Simulation summary

Formula & Symmetry & Case & Theory & Remark & Result & measured \\
\hline
hexagonal CrNbN$_{2}$ & P$\bar{6}$m2 & - & DFT (PBEsol) & doubtful & electronic density of states near the Fermi level (within about 0.2 eV) 0.607 states/eV per atom; spin polarization near the Fermi level 49.07 % & - \\
PbSi7 & R3m & - & LAK & - & electronic density of states near the Fermi level (within about 0.2 eV) 0.102 states/eV per atom & - \\
TiW & Cmmm & - & DFT (PBEsol) & - & electronic density of states near the Fermi level (within about 0.2 eV) 1.355 states/eV per atom; mean carrier speed at the Fermi energy 4.166 10⁵ m/s & - \\
face-centered cubic gold & - & - & PBE+rVV10L & - & electronic density of states near the Fermi level (within about 0.2 eV) 0.290 states/eV per atom; mean carrier speed at the Fermi energy 13.29 10⁵ m/s; isotropic shear modulus μ (Hill approximation) 21.05 GPa; VRH-averaged elastic modulus E 60.37 GPa; C$_{11}$ 167.5 GPa; C$_{12}$ 143.8 GPa & shear modulus = 27.5 GPa, Young's modulus = 78 GPa (fcc), C11 = 186 GPa (fcc, single crystal, 298 K), C12 = 157 GPa (fcc) \\
rhombohedral ordered W$_{0.75}$Mo$_{0.25}$ & R$\bar{3}$m & -1% biaxial strain in the (0001) plane & DFT (PBE) & - & electronic density of states near the Fermi level (within about 0.2 eV) 0.492 states/eV per atom; mean carrier speed at the Fermi energy 7.633 10⁵ m/s; energy relative to the unstrained structure 5.279 meV/atom; average in-plane stress (tensile positive) -5.083 GPa & - \\
monoclinic Ni$_{3}$Cu$_{3}$InBi & Pm & +0.5% biaxial strain in the (001) plane & DFT (PBEsol) & - & electronic density of states near the Fermi level (within about 0.2 eV) 0.529 states/eV per atom; energy relative to the unstrained structure 0.384 meV/atom; average in-plane stress (tensile positive) 0.965 GPa & - \\
MnFeCo3Ni3 & P-4m2 & +2% biaxial strain in the (001) plane, other dimensions held & DFT (PBE) & - & electronic density of states near the Fermi level (within about 0.2 eV) 1.064 states/eV per atom; spin polarization near the Fermi level -38.45 %; highest spin moment of any atom 3.098 Bohr magnetons; energy relative to the unstrained structure 9.316 meV/atom; average in-plane stress (tensile positive) 6.512 GPa & - \\
monoclinic PtPdNi$_{2}$Si$_{4}$ & Pm & - & DFT (PBEsol) & - & electronic density of states near the Fermi level (within about 0.2 eV) 0.271 states/eV per atom & - \\
hexagonal CoNi$_{2}$Cu & P$\bar{6}$m2 & - & WC & - & electronic density of states near the Fermi level (within about 0.2 eV) 1.203 states/eV per atom; mean carrier speed at the Fermi energy 2.818 10⁵ m/s; spin polarization near the Fermi level -69.91 %; highest spin moment of any atom 1.749 Bohr magnetons & - \\
rhombohedral LuMnNi$_{4}$In$_{2}$ & R$\bar{3}$m & +0.8% biaxial strain in the (0001) plane & DFT (PBE) & - & electronic density of states near the Fermi level (within about 0.2 eV) 0.601 states/eV per atom; spin polarization near the Fermi level -22.48 %; highest spin moment of any atom 3.636 Bohr magnetons; energy relative to the unstrained structure 1.341 meV/atom; average in-plane stress (tensile positive) 1.751 GPa & - \\
hexagonal europium digermanide & P6/mmm & +2% biaxial strain in the (0001) plane & DFT (LDA) & doubtful & electronic density of states near the Fermi level (within about 0.2 eV) 0.820 states/eV per atom; spin polarization near the Fermi level 51.76 % & - \\
SnReSe4 & P-6m2 & +3.6% shear strain between [11-20] and [1-100] & rev-vdW-DF2 & - & electronic density of states near the Fermi level (within about 0.2 eV) 0.556 states/eV per atom; energy relative to the unstrained structure 1.683 meV/atom; shearing stress 0.718 GPa & - \\
hexagonal close-packed iridium & - & -1% biaxial strain in the (0001) plane & DFT (PBEsol) & - & electronic density of states near the Fermi level (within about 0.2 eV) 1.114 states/eV per atom; energy relative to the unstrained structure 6.213 meV/atom; average in-plane stress (tensile positive) -7.073 GPa & - \\
cubic V$_{3}$Pt & Pm$\bar{3}$n & - & LAK & - & electronic density of states near the Fermi level (within about 0.2 eV) 1.277 states/eV per atom & - \\
orthorhombic ScTaGa$_{2}$As$_{2}$ & F222 & - & DFT (PBEsol) & - & electronic density of states near the Fermi level (within about 0.2 eV) 0.389 states/eV per atom & - \\
CdAl & Pm-3m & - & DFT (PBEsol) & - & electronic density of states near the Fermi level (within about 0.2 eV) 0.425 states/eV per atom & - \\
trigonal Cu$_{2}$CdGeO$_{4}$ & P$\bar{3}$m1 & on the lattice of Cu2PbGeO4 & DFT (PBE) & - & electronic density of states near the Fermi level (within about 0.2 eV) 0.596 states/eV per atom; spin polarization near the Fermi level -39.08 %; highest spin moment of any atom 0.210 Bohr magnetons & - \\
trigonal RuCo$_{2}$Si$_{6}$ & P$\bar{3}$m1 & +2% biaxial strain in the (11-20) plane & DFT (PBEsol) & - & electronic density of states near the Fermi level (within about 0.2 eV) 0.389 states/eV per atom; average in-plane stress (tensile positive) 4.773 GPa & - \\
Zr3Ga2 & P4/mbm & - & PW91 & - & electronic density of states near the Fermi level (within about 0.2 eV) 1.049 states/eV per atom & - \\
tetragonal CaCuO$_{2}$ & P4/mmm & +2.4% biaxial strain in the (001) plane & DFT (r2SCAN) & - & electronic density of states near the Fermi level (within about 0.2 eV) 0.180 states/eV per atom; mean carrier speed at the Fermi energy 6.564 10⁵ m/s & - \\
trigonal FeCo$_{4}$Ni & P3m1 & +1% biaxial strain in the (0001) plane & DFT (PBEsol) & - & electronic density of states near the Fermi level (within about 0.2 eV) 0.918 states/eV per atom; spin polarization near the Fermi level -56.61 %; highest spin moment of any atom 2.335 Bohr magnetons; energy relative to the unstrained structure 2.749 meV/atom; average in-plane stress (tensile positive) 4.601 GPa & - \\
tetragonal copper indium oxide & P4mm & - & DFT (r2SCAN) & - & electronic density of states near the Fermi level (within about 0.2 eV) 0.364 states/eV per atom; mean carrier speed at the Fermi energy 4.964 10⁵ m/s & - \\
trigonal TaMoSSe$_{3}$ & P3m1 & - & DFT (LDA) & - & electronic density of states near the Fermi level (within about 0.2 eV) 0.443 states/eV per atom & - \\
β-FeSe & P4/nmm & - & r2SCAN+rVV10 & not the ground state; doubtful & electronic density of states near the Fermi level (within about 0.2 eV) 0.698 states/eV per atom; mean carrier speed at the Fermi energy 2.638 10⁵ m/s & - \\